Calculated properties

Si, (Au_Si + Fe_i) complex, in its lowest form at each charge by DD-r2SCAN (remark: the spin is unsure) -> lowest principal value of the elastic dipole (positive if it expands the crystal) (charge -1, Fermi level at the valence band top) 2.1 eV, middle principal value of the elastic dipole (positive if it expands the crystal) (charge -1, Fermi level at the valence band top) 5.0 eV, highest principal value of the elastic dipole (positive if it expands the crystal) (charge -1, Fermi level at the valence band top) 7.2 eV
AlN, (Sc_Al + Zr_Al) complex, in its lowest form at each charge by DFT-HSE06 (remark: not checked against measurements) -> lowest principal value of the elastic dipole (positive if it expands the crystal) (charge +1, Fermi level at the valence band top) 18.3 eV, middle principal value of the elastic dipole (positive if it expands the crystal) (charge +1, Fermi level at the valence band top) 20.7 eV, highest principal value of the elastic dipole (positive if it expands the crystal) (charge +1, Fermi level at the valence band top) 21.5 eV
4H-SiC (space group No. 186), (Mg_Si + F_i) complex, in its lowest form at each charge by HSEsol (remark: not checked against measurements) -> lowest principal value of the elastic dipole (positive if it expands the crystal) (charge 0) 16.7 eV, middle principal value of the elastic dipole (positive if it expands the crystal) (charge 0) 20.8 eV, highest principal value of the elastic dipole (positive if it expands the crystal) (charge 0) 28.6 eV
GaN, (Sn_Ga + Vac_N) complex, in its lowest form at each charge by DFT-r2SCAN (remark: not checked against measurements) -> lowest principal value of the elastic dipole (positive if it expands the crystal) (charge +2, Fermi level at the valence band top) 5.4 eV, middle principal value of the elastic dipole (positive if it expands the crystal) (charge +2, Fermi level at the valence band top) 9.3 eV, highest principal value of the elastic dipole (positive if it expands the crystal) (charge +2, Fermi level at the valence band top) 12.1 eV
bixbyite In2O3, (F_O + Ga_In) complex, in its lowest form at each charge by DFT-HSE06 (remark: not checked against measurements) -> lowest principal value of the elastic dipole (positive if it expands the crystal) (charge +1, Fermi level at the valence band top) -7.4 eV, middle principal value of the elastic dipole (positive if it expands the crystal) (charge +1, Fermi level at the valence band top) -6.3 eV, highest principal value of the elastic dipole (positive if it expands the crystal) (charge +1, Fermi level at the valence band top) -5.7 eV
alpha-Al2O3 (space group R-3c), La on Al's site, in its lowest form at each charge by DFT-HSE06 (remark: the supercell may bias an open shell's anisotropy; not checked against measurements) -> lowest principal value of the elastic dipole (positive if it expands the crystal) (charge +2, Fermi level at the valence band top) 25.9 eV, middle principal value of the elastic dipole (positive if it expands the crystal) (charge +2, Fermi level at the valence band top) 31.4 eV, highest principal value of the elastic dipole (positive if it expands the crystal) (charge +2, Fermi level at the valence band top) 38.9 eV
GaP, Sn_i, in the lowest form on its migration path by DFT-r2SCAN (remark: a rival form or path lies close; not checked against measurements) -> lowest principal value of the elastic dipole (positive if it expands the crystal) (charge +2, Fermi level at the valence band top) 16.8 eV, middle principal value of the elastic dipole (positive if it expands the crystal) (charge +2, Fermi level at the valence band top) 16.9 eV, highest principal value of the elastic dipole (positive if it expands the crystal) (charge +2, Fermi level at the valence band top) 17.4 eV
α-BeO, (Li_Be + H_i) complex, in its lowest form at each charge by DFT-HSE06 (remark: not checked against measurements) -> lowest principal value of the elastic dipole (positive if it expands the crystal) (charge 0) 7.4 eV, middle principal value of the elastic dipole (positive if it expands the crystal) (charge 0) 11.0 eV, highest principal value of the elastic dipole (positive if it expands the crystal) (charge 0) 11.2 eV